Simulation summary

1. Ge₂Pt₃ [Cmcm, no. 63]: r2SCAN+SOC near-Fermi-level density of states (DOS, window half-width ≈ 0.4 eV) 0.376 states/eV per atom
2. Sr2Ni4GeSi [P-3m1], (10-10) surface, 3.5 Å film: GAM computed electronic band gap 0.0 eV
3. ordered MoS₁.₇₅Te₀.₂₅ [P3m1, no. 156], substitutional indium on the molybdenum site (site 4 of 4), 1 in every 12 substituted: r2SCAN+rVV10 (remark: doubtful) net magnetic moment of the simulation cell (spin only) 0.198 Bohr magnetons, maximum spin magnetic moment on a single atom 0.041 Bohr magnetons
4. InNb₂Rh₂Sb (110) surface [I4̄2d, no. 122], d_slab = 8.7 Å: MGGAC work function Φ 4.3 eV
5. Ir2Rh [P4/mmm], (101) surface, 10.5 Å film: r2SCAN+SOC work function Φ 4.9 eV
6. ordered Hg₀.₅Zn₀.₅C₂N₂S₂ [P1, no. 1], substitutional phosphorus on the sulfur site, 1 in every 8 substituted: hybrid DFT (HSE06) computed energy separation between the highest filled and lowest empty states 1.929 eV, net magnetic moment of the simulation cell (spin only) 1 Bohr magnetons, maximum spin magnetic moment on a single atom 0.366 Bohr magnetons
7. O₆SnTa₂ [C2/c, no. 15]: hybrid DFT (HSE06) unit-cell edge length a 17.27 Å, cell parameter along the b axis 4.866 Å, unit-cell parameter c 5.566 Å, interaxial angle β in the conventional cell 91.59 degrees
8. Au₆CrIn [P4/mmm, no. 123], substitutional iron on the chromium site, 1 in every 4 substituted: DFT (r2SCAN) (remark: not the ground state; doubtful: the run may have ended in a false, metastable or unconverged electronic or spin state) substitutional energy 0.7 eV